DFT results

| crystal | symmetry | experiment | theory | remark | magnetic moment per atom [μB per atom] |
|---|---|---|---|---|---|
| Cs$_3$MoO$_4$ | P2$_1$/m | - | r2SCAN+U | - | 0.0 |
| Mg6Hf2N6ClF | Fm-3m | - | r2SCAN | - | 0.0 |
| FeGeO$_3$ | Pmma | - | r2SCAN+U | - | 0.0 |
| RbBaSnNbO6 | P4/nmm | - | r2SCAN | - | 0.0 |
| Cs$_3$Rb$_5$(SH)$_4$I$_4$ | R3m | - | r2SCAN+rVV10 | - | 0.0 |
| Sr$_2$HgWO$_6$ | P2$_1$/c | - | SCAN | - | 0.0 |
| Lu$_6$Th$_2$V$_5$Re$_3$B$_{32}$ | Pm | - | r2SCAN | - | 0.0 |
| NaLi$_2$Al$_3$(N$_3$)$_3$N$_3$ | Pmn2$_1$ | - | r2SCAN+rVV10 | - | 0.0 |
| AlB2-type CaSi$_2$ | - | - | r2SCAN | - | 0.0 |
| AlP | P42/mnm | - | r2SCAN+rVV10 | - | 0.0 |
| Ti$_2$TaWN$_4$ | P$\bar{6}$m2 | - | r2SCAN | the magnetic order is undecided | 0.1 |
| Mg$_7$MnO$_6$(AsO$_4$)$_2$ | P3 | - | r2SCAN+U+rVV10 | - | 0.0 |
| Ca$_2$Co$_{11}$O$_{22}$ | P$\bar{1}$ | - | r2SCAN+U | - | 0.0 |
| Mg$_{20}$SiAs$_{12}$ | Im$\bar{3}$ | - | HSE06 | - | 0.0 |
| Tb5YN4 | R-3m | - | r2SCAN | 4f moments left out; the magnetic order is undecided | 0.0 |
| Tc$_2$GaAlGe$_2$ | P4mm | - | r2SCAN | - | 0.0 |
| Bi$_3$SbSe$_3$ | P2$_1$/m | - | r2SCAN+rVV10 | - | 0.0 |
| SrPbMgMoO$_6$ | I$\bar{4}$ | - | r2SCAN | - | 0.0 |
| LuVIr$_2$SbAs | P$\bar{4}$m2 | - | HSE06 | - | 0.0 |
| YTa$_7$O$_{19}$ | P$\bar{6}$c2 | - | r2SCAN | - | 0.0 |
| α-Fe$_2$O$_3$ | - | saturation moment per atom = 0.002 μB (α (hematite), in a saturating field, along perpendicular to [111], weak ferromagnetic moment of canted antiferromagnet) | r2SCAN+U | - | 0.0 |
| LuGa2Al | Cmcm | - | r2SCAN | - | 0.0 |
| HgCdZn$_2$S$_4$ | I$\bar{4}$2m | - | r2SCAN | - | 0.0 |
| MgAl4Te7 | C2 | - | HSEsol | - | 0.0 |